Simulation summary

monoclinic potassium sodium osmium oxide K$_{2}$Na$_{3}$OsO$_{6}$ (space group C2/m) / r²SCAN / electron density-of-states effective mass: 9.7 m_0 / effective density of states for electrons at T = 300 K: 7.5e+20 cm⁻³ / splitting between the lowest CB and the next like-spin CB: 0.00 eV / hole eff. mass: 20 m_0 / density of states effective mass of holes: 16 m_0 / N$_{v}$ at 300 K: 1.6e+21 cm⁻³
Sn2Nb2O7 (space group C2/m) / r²SCAN / electron density-of-states effective mass: 2.3 m_0 / effective density of states for electrons at T = 300 K: 9e+19 cm⁻³ / energy separation to the next conduction band: 0.08 eV / hole eff. mass: 0.80 m_0 / density of states effective mass of holes: 1.2 m_0 / N$_{v}$ at 300 K: 3.4e+19 cm⁻³
Cs2PdNp3O12 (space group R-3m) / r²SCAN / electron density-of-states effective mass: 8.8 m_0 / effective density of states for electrons at T = 300 K: 6.6e+20 cm⁻³ / splitting between the lowest CB and the next like-spin CB: 0.00 eV / density of states effective mass of holes: 23 m_0 / N$_{v}$ at 300 K: 2.8e+21 cm⁻³ / valence-band separation E$_{v1}$ − E$_{v2}$ within the VBM spin channel: 0.00 eV
triclinic magnesium iron fluoride MgFeF$_{6}$ (space group P$\bar{1}$) / r2SCAN+U / electron density-of-states effective mass: 9.2 m_0 / effective density of states for electrons at T = 300 K: 7e+20 cm⁻³ / splitting between the lowest CB and the next like-spin CB: 1.82 eV / hole eff. mass: 23 m_0 / density of states effective mass of holes: 18 m_0 / N$_{v}$ at 300 K: 1.9e+21 cm⁻³
monoclinic C$_{13}$H$_{13}$NO$_{2}$S (space group P2$_{1}$) / r2SCAN+rVV10 / electron density-of-states effective mass: 4.8 m_0 / effective density of states for electrons at T = 300 K: 2.6e+20 cm⁻³ / energy separation to the next conduction band: 0.00 eV / hole eff. mass: 9.6 m_0 / density of states effective mass of holes: 6.3 m_0 / N$_{v}$ at 300 K: 4e+20 cm⁻³
monoclinic Rb$_{2}$CdP$_{2}$O$_{7}$ (space group P2$_{1}$/c) / r²SCAN / electron density-of-states effective mass: 0.55 m_0 / effective density of states for electrons at T = 300 K: 1e+19 cm⁻³ / energy separation to the next conduction band: 0.23 eV / hole eff. mass: 16 m_0 / density of states effective mass of holes: 14 m_0 / N$_{v}$ at 300 K: 1.3e+21 cm⁻³
Zn5Se4S (space group P3m1) / r²SCAN / electron density-of-states effective mass: 0.15 m_0 / effective density of states for electrons at T = 300 K: 1.5e+18 cm⁻³ / energy separation to the next conduction band: 0.34 eV / hole eff. mass: 1.1 m_0 / density of states effective mass of holes: 1.5 m_0 / N$_{v}$ at 300 K: 4.8e+19 cm⁻³
monoclinic C$_{8}$H$_{12}$BrN$_{3}$O$_{3}$S (space group P2$_{1}$) / r2SCAN+rVV10 / electron density-of-states effective mass: 8.6 m_0 / effective density of states for electrons at T = 300 K: 6.3e+20 cm⁻³ / energy separation to the next conduction band: 0.00 eV / hole eff. mass: 5.9 m_0 / density of states effective mass of holes: 8.0 m_0 / N$_{v}$ at 300 K: 5.7e+20 cm⁻³